{"formula": "H_i in a-InGaZnO₄ (quench rate 3 K/ps)", "case": "independent structural model 2 with 168 atoms", "xc": "HISS", "remark": "a learned potential made the glass; not checked against measurements", "position of the (+1/-1) defect level below the bottom of the conduction band (energetically most favourable site for each charge, hydride centres only at -1) [eV]": -0.52, "+1/-1 transition level depth below the conduction band edge, from the global-minimum site of each charge state [eV]": -0.42}
{"formula": "hexagonal lanthanum sesquioxide", "sg": "No. 164", "case": "Mn atom occupying a La lattice site (MnLa), total spin moment of 3 μB in the +1 charge state and 4 μB in the 0 charge state, with a metastable structure in the 0 charge state", "xc": "DFT-r2SCAN", "remark": "one charge is never the lowest (negative U); this method missed its lab check", "donor level (+/0) above E_v [eV]": 1.49, "donor level (+/0) below E_c [eV]": 2.74}
{"formula": "SiO₂ (amorphous, Si-CH₃ coverage 4.1 nm⁻²)", "case": "etch step (*O)3Si(CH3) + HF(g) + NH3(g) → (*O)3SiF + CH4(g) + NH3(g) (HF replacing CH3, with NH3 as the proton's relay), Si site with initial Si-O bond lengths of 1.61, 1.64 and 1.66 Å and Si-C of 1.84 Å, cleavage of the 1.84 Å bond, 1.45 nm² surface cell", "xc": "HSE06-D3(BJ)//r2SCAN+rVV10 with a CCSD(T) cluster correction", "remark": "r2SCAN+rVV10 missed its lab check on barriers; a higher saddle may lie on the way; may include the release of crowding strain; one patch of a glass that a learned potential made; one site of one small amorphous model; the saddle covers only a later part of the step; the saddle covers only part of the step", "E_a,rev (from adsorbed products) [eV]": 2.89}
{"formula": "HF adsorbed on Si-terminated CoSi2(111)", "xc": "optB88-vdW//rev-vdW-DF2", "remark": "the same calculation in rev-vdW-DF2 missed its lab check on binding energies", "ΔG_ads (harmonic approximation, 200 °C, 10 Pa) [eV]": 0.69, "ΔG_ads (harmonic approximation, 300 °C, 10 Pa) [eV]": 0.87, "ΔG_ads (harmonic approximation, 400 °C, 10 Pa) [eV]": 1.06}
{"formula": "dissociation of Si(CH₃)₂(OC(CH₃)(CHC(CH₃)(O)))* into acac* and Si(CH₃)₂* on the Ni(111) surface", "case": "acac: acetylacetonate", "xc": "RPBE//rev-vdW-DF2", "remark": "not checked against measurements", "reaction energy with each species adsorbed separately [eV]": 0.15}
{"formula": "bixbyite diindium trioxide", "case": "Al–N complex (AlIn–NO), global-minimum configuration found for each charge state", "xc": "DFT-HSE06", "remark": "the supercell may bias an open shell's anisotropy; its two charges lie on unlike sites or axes; a charge isn't stable at this strain; not checked against measurements", "Fermi level above E_V at which the stable charge state changes between +1 and 0, for a hydrostatic volume change of +1.5% [eV]": 1.988, "defect level (+1/0) above E_v with +2% biaxial strain in the (001) plane, in the energetically preferred orientation [eV]": 2.011}
{"formula": "reaction of adsorbed IrCl₃ with adsorbed SiCl₃ to give adsorbed IrCl₂ and SiCl₄ on silicon-terminated IrSi(011) (lattice constants b < a < c)", "xc": "RPBE//rev-vdW-DF2", "remark": "a bond is so stretched that an adsorbate may be little more than its pieces; the barrier may be far too high, as the path may not begin at the reactant's lowest pose; the path may not begin at the reactant's pose; further bonds break past the saddle", "transition-state energy relative to the separately adsorbed reactants [eV]": 1.75}
{"formula": "W (110), bare", "case": "reaction AlMe3 → AlMe2* + Me* (AlMe3 = trimethylaluminium) at a full inhibitor layer of acetic acid (bound by AcOH → C2H3O2* + ½ H2; 7.4 per nm²), less one molecule per cell,, lateral cell area 1.48 nm², under 10 Pa of gas", "xc": "transition-state theory on r2SCAN+rVV10", "remark": "not checked against measurements; from a constrained structure, not a true saddle; the inhibitors move aside, over an unknown barrier; the product can fall back, so it assumes a further step that takes 1 s; the true top may be higher; with estimated vibrations", "base-10 logarithm of the per-site net rate in s⁻¹ at 150 °C, assuming no competing reactions": -22.7, "base-10 logarithm of the per-site net rate in s⁻¹ at 250 °C, assuming no competing reactions": -21.2, "base-10 logarithm of the per-site net rate in s⁻¹ at 350 °C, assuming no competing reactions": -20.2}
{"formula": "the gas-phase dissociative ionization e⁻ + GeMe2(OMe) → GeMe2⁺ + OCH3 + 2 e⁻", "xc": "PBE0-D3(BJ)//ωB97X-D3(BJ)", "remark": "not checked against measurements", "thermochemical reaction threshold ΔE(0 K) [eV]": 10.34}
{"formula": "bare (100)-oriented copper surface", "case": "ordered monolayer of the phosphonic acid C10H6F17O3P (R-PO(OH)2 → RPO3H* + ½ H2, R = 1H,1H,2H,2H-perfluorodecyl)", "xc": "optB88-vdW on rev-vdW-DF2 geometries", "remark": "not checked against measurements; a small difference, which magnifies errors", "grafting energy per additional molecule between grafting densities of 2.25 and 2.63 nm⁻² (negative = favourable) [eV]": -4.1, "grafting energy per additional molecule between grafting densities of 2.63 and 3.16 nm⁻² (negative = favourable) [eV]": -2.4}
{"formula": "HfO₂ (amorphous)", "case": "reaction Hf-O + H2 → Hf-H + H-O of one molecule with one Hf-O bond, scissile bond of 1.91 Å chosen to give a low-energy product, attacked Hf center 6-fold coordinated by O, departing O 2-fold by Hf with a bond angle of 140°", "xc": "r2SCAN on r2SCAN+rVV10 geometries", "remark": "not checked against measurements; a learned potential made the glass; other bonds change too; the search is unsure in glasses with a metal", "energy of the pre-reaction complex relative to the gas-phase molecule and the bare glass [eV]": 0.96}
{"formula": "reaction Ni(Me-amd)* + H* → Ni* + HMe-amd* on Al/Ni-terminated NiAl(110)", "case": "HMe-amd: N,N'-dimethylacetamidine, Me-amd: N,N'-dimethylacetamidinate", "xc": "rev-vdW-DF2", "remark": "the saddle is only one stage's, and another may be higher; DFT didn't follow the whole path", "breaking Ni-N bond distance at the TS [Å]": 2.02, "forming N-H bond distance at the TS [Å]": 1.42, "magnitude of the imaginary frequency at the transition state in the rigid-slab approximation [cm⁻¹]": 1207, "net Bader charge of the adsorbate at the transition state [e]": -0.91, "ZPE(TS) − ZPE(reactant state) [eV]": -0.04}